Zn₈BN in P3m1, wavelength: 532, thickness: 10 by PBEsol, for the best-conducting or the mean polarisation -> energy of the first plasmon for the polarisation of highest conductivity or averaged over polarisations 1.37 eV
Pd₂MgLu in P4/mmm by r2SCAN, for the best-conducting or the mean polarisation -> energy of the first plasmon for the polarisation of highest conductivity or averaged over polarisations 9.85 eV
PdMg₂ in Pnma, wavelength: 633, thickness: 10 by r2SCAN, for the best-conducting or the mean polarisation -> energy of the first plasmon for the polarisation of highest conductivity or averaged over polarisations 9.47 eV
Cu₂K₂PTe in Pmmn by r2SCAN+rVV10, for the best-conducting or the mean polarisation -> energy of the first plasmon for the polarisation of highest conductivity or averaged over polarisations 1.82 eV
AuSr in Cmcm by r2SCAN, for the best-conducting or the mean polarisation -> energy of the first plasmon for the polarisation of highest conductivity or averaged over polarisations 2.34 eV
Pd₄Y₃Ca in Im-3m, wavelength: 633, thickness: 10 by PBEsol, for the best-conducting or the mean polarisation (remark: above a zero of ε1 at 2.85 eV that is too damped to count) -> energy of the first plasmon for the polarisation of highest conductivity or averaged over polarisations 10.79 eV
Ti₂Bi₂S₅ in P-3m1 by r2SCAN+D4, for the best-conducting or the mean polarisation -> energy of the first plasmon for the polarisation of highest conductivity or averaged over polarisations 7.27 eV
Y3Ru2Ge3 in Cmcm, wavelength: 633, thickness: 10 by r2SCAN, for the best-conducting or the mean polarisation -> energy of the first plasmon for the polarisation of highest conductivity or averaged over polarisations 16.55 eV
Ga₂PdLu in Cmcm by r2SCAN, for the best-conducting or the mean polarisation -> energy of the first plasmon for the polarisation of highest conductivity or averaged over polarisations 14.42 eV
CaNi2Al2 in I4/mmm, wavelength: 555, thickness: 10 by PBEsol, for the best-conducting or the mean polarisation -> energy of the first plasmon for the polarisation of highest conductivity or averaged over polarisations 13.69 eV
LiMg2HgIn2 in Pmma by r2SCAN, for the best-conducting or the mean polarisation -> energy of the first plasmon for the polarisation of highest conductivity or averaged over polarisations 11.01 eV
Zn₂CuPd in Fm-3m, wavelength: 633, thickness: 10 by PBEsol, for the best-conducting or the mean polarisation (remark: above a zero of ε1 at 3.03 eV that is too damped to count) -> energy of the first plasmon for the polarisation of highest conductivity or averaged over polarisations 12.91 eV
LiMgPd2Sb2 in P-4m2, wavelength: 633, thickness: 10 by PBE, for the best-conducting or the mean polarisation -> energy of the first plasmon for the polarisation of highest conductivity or averaged over polarisations 2.33 eV
Ga₆K₂Ge in P6/m, wavelength: 633, thickness: 10 by PBE, for the best-conducting or the mean polarisation -> energy of the first plasmon for the polarisation of highest conductivity or averaged over polarisations 9.57 eV
Nb₂CN in P4/mmm by r2SCAN, for the best-conducting or the mean polarisation (remark: above a zero of ε1 at 3.06 eV that is too damped to count) -> energy of the first plasmon for the polarisation of highest conductivity or averaged over polarisations 17.62 eV
Al₅Ca₂Si in P4/mmm, wavelength: 532, thickness: 10 by PBEsol, for the best-conducting or the mean polarisation -> energy of the first plasmon for the polarisation of highest conductivity or averaged over polarisations 14.06 eV
Ni₂SbTe in P-6m2 by r2SCAN+rVV10, for the best-conducting or the mean polarisation -> energy of the first plasmon for the polarisation of highest conductivity or averaged over polarisations 18.91 eV
LiGe in I4₁/amd by r2SCAN, for the best-conducting or the mean polarisation -> energy of the first plasmon for the polarisation of highest conductivity or averaged over polarisations 15.41 eV
AlMgCa in P-62m by r2SCAN, for the best-conducting or the mean polarisation -> energy of the first plasmon for the polarisation of highest conductivity or averaged over polarisations 11.52 eV
Ni₂CaSi₂ in I4/mmm by r2SCAN, for the best-conducting or the mean polarisation -> energy of the first plasmon for the polarisation of highest conductivity or averaged over polarisations 16.74 eV
CdAgMg in I4mm, wavelength: 350, thickness: 10 by PBEsol, for the best-conducting or the mean polarisation -> energy of the first plasmon for the polarisation of highest conductivity or averaged over polarisations 8.31 eV
TcTaSr₂O₆ in Fm-3m, wavelength: 633, thickness: 10 by PBEsol, for the best-conducting or the mean polarisation -> energy of the first plasmon for the polarisation of highest conductivity or averaged over polarisations 1.24 eV
TaSe4 in Cccm by r2SCAN, for the best-conducting or the mean polarisation -> energy of the first plasmon for the polarisation of highest conductivity or averaged over polarisations 1.23 eV
Ti₆Si₂B in P-62m by r2SCAN+rVV10, for the best-conducting or the mean polarisation -> energy of the first plasmon for the polarisation of highest conductivity or averaged over polarisations 18.64 eV